In₃N₂P in R3, neutral nitrogen-on-phosphorus antisite defect (N_P) (site 2 of 2), 24-atom host supercell by r²SCAN => average displacement of first-nearest-neighbor atoms away from the defect site -0.261 Å, greatest distance moved by any host atom 0.357 Å
Zr2AuC in Cmcm, (001) surface, 4.7 Å film by GGA-PBEsol => surface energy σ 1.70 J/m^2
Hf₄InGa in P4/mcc, neutral indium vacancy (V_In), 24-atom host supercell by r²SCAN => mean density of states in a window of roughly ±0.4 eV centred on E_F 0.877 states/eV per atom
Y2MnGa3 in P63/mmc, (10-10) surface, 14.3 Å film by HSE => mean density of states in a window of roughly ±0.2 eV centred on E_F 0.347 states/eV per atom, degree of spin polarisation around E_F 29.12 %, maximum local spin moment 4.202 Bohr magnetons
(001)-oriented CsTlTeSe₂ surface in C2/m, 9.0 Å thick film by DFT-LDA (remark: doubtful) => workfunction 3.82 eV
Hf₄MoC₃N₂ in R3̄m, oxygen on the nitrogen site (O_N), 1 of 6 replaced by HSE (remark: doubtful: it includes the strain energy of another functional's geometry) => substitution energy -1.44 eV
Ga₃NP₂ in I4̄m2, neutral gallium self-interstitial (Gaᵢ), supercell size: 30 atoms, reference: pure elements by GGA-PBEsol => E_form 1.42 eV
TaFe₃ in Pm3̄m by r²SCAN => mean density of states in a window of roughly ±0.4 eV centred on E_F 0.832 states/eV per atom, degree of spin polarisation around E_F -85.31 %, maximum local spin moment 1.962 Bohr magnetons